- LiClO4·H2O (P1): r2SCAN formation energy -0.76 eV/atom; vs measured: LiClO4(H2O)1 (phase not stated): formation enthalpy -166.6 kcal/mol (298 K)
- YFe2Si2 (I4/mmm): PBE density 5.71 g/cm³, energy above competing phases -65 meV/atom, cohesive energy 5.31 eV/atom, states at Fermi level 0.92 per eV per atom